[LDA] Co2Al3Si (Fd-3m): DOS near EF (about ±0.4 eV) = 0.343 states/eV per atom
[optB86b-vdW] Y2FeCo3Si4 (P-4m2), v_Co^0 (site 3 of 3), supercell size: 40 atoms: DOS near EF (about ±0.4 eV) = 0.604 states/eV per atom
[GGA-PBEsol] Fe2N (P-31m), Al_Fe, dopant: Al, 5.56%: DOS near EF (about ±0.4 eV) = 1.016 states/eV per atom, degree of spin polarisation around EF = -36.64 %, total spin moment ms of the cell = 19.53 μB, maximum local spin moment = 1.665 μB
[GGA-PBEsol] Sr3TiAl2O9 (P-3m1), In_Al, on 1 of 6 sublattice sites: DOS near EF (about ±0.4 eV) = 0.607 states/eV per atom
[GGA-PBEsol] NbPdCu4 (F-43m), Cu_Nb^0, supercell size: 24 atoms: DOS near EF (about ±0.4 eV) = 0.497 states/eV per atom
[vdW-DF2] AuAg4Ga (Amm2), neutral Au vacancy, 36-atom cell: DOS near EF (about ±0.4 eV) = 0.280 states/eV per atom
[HSE] La8AuZn2 (P-1), Au_Zn^0, supercell size: 33 atoms: DOS near EF (about ±0.4 eV) = 0.862 states/eV per atom
[GGA-PBEsol] NbRu2Al (Fm-3m), Co substituting for Ru, 1 in 16 (remark: doubtful): DOS near EF (about ±0.4 eV) = 0.253 states/eV per atom
[r²SCAN] β-Ta2N, Bi_Ta, on 1 of 18 sublattice sites: DOS near EF (about ±0.4 eV) = 0.382 states/eV per atom
[GGA-PBEsol] NbAu2 (P6/mmm), Ge substituting for Nb, 1 in 9: DOS near EF (about ±0.4 eV) = 0.449 states/eV per atom
[GGA-PBEsol] SrPt2Si (P6_222): DOS near EF (about ±0.4 eV) = 0.387 states/eV per atom, isotropic shear modulus μ (Hill approximation) = 38.27 GPa, modulus of elasticity (Hill average) = 104.1 GPa, second-order elastic constant C11 = 175.5 GPa, second-order elastic constant C12 = 97.49 GPa, second-order elastic constant C13 = 109.2 GPa
[optPBE-vdW] rock-salt InAs, Sb_In, on 1 of 27 sublattice sites (remark: doubtful): DOS near EF (about ±0.4 eV) = 0.444 states/eV per atom
[r2SCAN+D3(BJ)-ATM] NbO (Pm-3m), C substituting for O, 1 in 12: DOS near EF (about ±0.4 eV) = 0.287 states/eV per atom
[LDA] TiRhZn (P-3m1): DOS near EF (about ±0.4 eV) = 0.592 states/eV per atom
[r2SCAN+rVV10] FeNi5P (P4/mmm): DOS near EF (about ±0.4 eV) = 0.476 states/eV per atom, degree of spin polarisation around EF = -28.26 %, maximum local spin moment = 3.410 μB
[v2-sregTM] CaZn (Cmcm), He_i^0, supercell size: 24 atoms: DOS near EF (about ±0.4 eV) = 0.739 states/eV per atom
[HSE] La2Pd3AgP4 (P-4m2), As_P (site 3 of 3), dopant: As, 12.5%: DOS near EF (about ±0.4 eV) = 0.243 states/eV per atom
[r²SCAN] Mo2C (P-31m), Re_Mo, on 1 of 18 sublattice sites: DOS near EF (about ±0.4 eV) = 0.632 states/eV per atom
[r2SCAN+D3(BJ)] AuGeP2 (I-42d), Ge_P^0, supercell size: 32 atoms: DOS near EF (about ±0.4 eV) = 0.380 states/eV per atom
[HSE] ZrCrB (P4/nmm), neutral Cr vacancy, 24-atom cell: DOS near EF (about ±0.4 eV) = 0.575 states/eV per atom
[optB88-vdW] TiPt3Te8 (P-3m1): DOS near EF (about ±0.4 eV) = 0.536 states/eV per atom
[WC] La6CoZn2 (P-62m): DOS near EF (about ±0.4 eV) = 1.239 states/eV per atom
[LDA] Ti2Te (I4/mmm): DOS near EF (about ±0.4 eV) = 0.925 states/eV per atom
[rev-vdW-DF2] ordered HfSe1.25Te0.75 (P3m1), P_Se (site 3 of 5), on 1 of 15 sublattice sites (remark: doubtful: the average over energy may be far from the value at the Fermi level itself, and can even change the other way): DOS near EF (about ±0.4 eV) = 0.218 states/eV per atom
[SOGGA11] Au3Sb2 (Ibam), As substituting for Sb, 1 in 12: DOS near EF (about ±0.4 eV) = 0.412 states/eV per atom
[SOGGA] hexagonal Ni3In, Co_Ni, on 1 of 18 sublattice sites: DOS near EF (about ±0.4 eV) = 1.159 states/eV per atom, degree of spin polarisation around EF = -26.19 %, total spin moment ms of the cell = 4.241 μB, maximum local spin moment = 1.397 μB
[LDA] MoAl5 (P6_322): DOS near EF (about ±0.4 eV) = 0.200 states/eV per atom
[OFR2] FeCo9 (P-6m2), Ni_Co (site 5 of 5), dopant: Ni, 11.1%: DOS near EF (about ±0.4 eV) = 0.873 states/eV per atom, degree of spin polarisation around EF = -61.90 %, total spin moment ms of the cell = 16.57 μB, maximum local spin moment = 2.548 μB
[mBEEF] HfZrN (P3m1), F substituting for N, 1 in 9: DOS near EF (about ±0.4 eV) = 0.625 states/eV per atom
[GGA-PBEsol] MnAu4Al2 (I4/mmm), neutral Mn vacancy, 28-atom cell: DOS near EF (about ±0.4 eV) = 0.447 states/eV per atom, degree of spin polarisation around EF = -4.53 %, maximum local spin moment = 3.635 μB
[r2SCAN+D3(BJ)-ATM] SrAu11Cu (P-1), v_Au^0 (next to 10 Au), supercell size: 26 atoms: DOS near EF (about ±0.4 eV) = 0.255 states/eV per atom
[r²SCAN] YbGa2Al2 (I4/mmm), v_Ga^0, supercell size: 25 atoms (remark: doubtful): DOS near EF (about ±0.4 eV) = 1.535 states/eV per atom